amorphous InGaZnO4 film surface with an areal OH density of 6.9/nm², reaction Ru(tmm)(CO)3 → Ru(tmm)(CO)2* + CO (Ru(tmm)(CO)3 = tricarbonyl(trimethylenemethane)ruthenium) at a full inhibitor layer of aniline (bound by aniline + OH* → C6H6N* + H2O; 4.3 per nm²), less one molecule per cell,, in-plane cell area 1.16 nm² / HSE06-D3(BJ)//r²SCAN+rVV10 (remark: not checked against measurements; a higher saddle may lie on the way; one patch of a glass that a learned potential made; the slab has a lower form) / transition-state energy (relative to the separated reactants): 2.56 eV / activation barrier (from the adsorbed state): 3.27 eV / shift of the transition-state energy by the inhibitor (inhibited less uninhibited surface, each at its best site): 1.84 eV